{"formula": "alpha-SnO", "case": "fluorine-nitrogen pair (F(O)–N(O)), charge 0, atom: Sn with 1 N at 2.16 Å, 2 O at 2.17 to 2.29 Å and 1 F at 2.44 Å, 2.2 Å from the defect", "xc": "PBEsol ΔSCF on r²SCAN geometries", "remark": "such values missed their lab check, which had only other elements", "Sn 3d binding energy shift with respect to the pristine bulk [eV]": -0.16}
{"formula": "GaN", "case": "cadmium-tin pair (Cd(Ga)–Sn(Ga)), charge 0, atom: Sn with 4 N at 2.01 to 2.05 Å, part of the defect", "xc": "HSE06 ΔSCF on r²SCAN geometries", "remark": "such values missed their lab check, which had only other elements", "Sn 3d XPS chemical shift vs. Sn on the Ga site (q = +1) [eV]": -0.50}
{"formula": "baddeleyite-type HfO2", "case": "nitrogen-tin pair (N(O)–Sn(Hf)), charge +1, on the O site with 3 Hf at 2.04 to 2.14 Å, atom: Sn with 6 O at 2.05 to 2.53 Å and 1 N at 2.11 Å, part of the defect", "xc": "r²SCAN ΔSCF", "remark": "such values missed their lab check, which had only other elements", "Sn 3d XPS chemical shift vs. Sn on the Hf site (q = 0) [eV]": -0.11, "initial-state Sn 3d binding-energy shift with respect to the Sn_Hf defect with charge 0 [eV]": -0.01, "final-state component of the Sn 3d CLS (vs. Sn_Hf with q = 0) [eV]": -0.10}
{"formula": "ZnO", "case": "silver-tin pair (Ag(Zn)–Sn(Zn)), charge +1, atom: Sn with 5 O at 1.97 to 2.11 Å, part of the defect", "xc": "PBEsol ΔSCF on r²SCAN geometries", "remark": "such values missed their lab check, which had only other elements", "Sn 3d XPS chemical shift vs. Sn on the Zn site (q = +2) [eV]": -0.98}
{"formula": "CuAu-I ordered In0.5Ga0.5As", "sg": "P-4m2, tetragonal", "case": "tin-vacancy pair (Sn(In)–V(In)), In and Ga in alternate (001) planes (the real alloy is mostly random), charge -2, atom: Sn with 4 As at 2.61 to 2.65 Å, part of the defect", "xc": "r²SCAN ΔSCF", "remark": "such values missed their lab check, which had only other elements; one k-point can split like atoms by about 0.3 eV", "Sn 3d XPS chemical shift vs. Sn on the In site (q = +1) [eV]": -0.77, "initial-state Sn 3d binding-energy shift with respect to the Sn_In defect with charge +1 [eV]": -0.76, "final-state component of the Sn 3d CLS (vs. Sn_In with q = +1) [eV]": -0.01}